{"compound": "AlIn₂Sb₂As", "space_group": "P3m1, no. 156", "method": "PBEsol", "bulk modulus [GPa]": 50}